Computed values

Within HSE, Na5LiO6 (R32) (remark: doubtful: the cell and its end members may not have kept one structure) is found to have an energy of mixing from LiO and NaO in the P-6m2 structure of 70.55 meV/atom. A (010)-oriented surface of Mg-Au-Ag compound MgAuAg3 (Cmcm) (10.4 Å slab) was studied in MS-PBEl, where its work function equals 4.07 eV. Within GGA-PBEsol, Ti2Pt2GeSi (R3m) is found to have a calculated widest gap near the Fermi level of 0.880 eV and a calculated gap between filled and empty levels of 0.880 eV. Within optPBE-vdW, a neutral Sc-on-Ge antisite in YScGe2O7 (C2) (33-atom cell) is found to have a net spin moment of the cell of 1 μB and a largest spin moment on one atom of 0.488 μB. Within HSE, a (001)-oriented surface of Ag-Sn compound Ag8Sn (I4/mmm) (6.1 Å slab) is found to have a work function of 4.07 eV. Within r²SCAN, a (100)-oriented surface of Pd-Ni-Au compound PdNiAu6 (I4/mmm) (6.0 Å slab) (remark: doubtful) is found to have a surface energy of 1.22 J/m². Y3PdIn2Al3 (P-62m) was studied in HISS, where its calculated band gap equals 0.00 eV. Bi2S3O12 (C2/c) was studied in HSE (remark: doubtful: it includes the strain energy of another functional's geometry), where its energy of formation equals -1.39 eV per atom. Measurements on Bi2S3O12 (phase not stated) find a formation enthalpy of -2544.3 kJ/mol (298 K). the Fe-Cu-Pt-Pd compound FeCu3PtPd4 (Fmm2) was studied in r²SCAN, where its mean distance from Cu to its 12 nearest neighbours equals 2.667 Å. A two-dimensional crystal of Hf4ZrS8Te2 (C2/m) (2-layer) was studied in BEEF-vdW, where its ionization potential equals 5.32 eV. Within PET-OMAD-S (machine-learned potential), the Pd-Pt-Cu compound Pd3PtCu4 (Im-3m) is found to have a volume of 13.0 Å³ per atom. CsGeBiBr6 (P312) was studied in DD-RSH-CAM, where its calculated widest gap near the Fermi level equals 4.617 eV and its calculated gap between filled and empty levels equals 4.617 eV.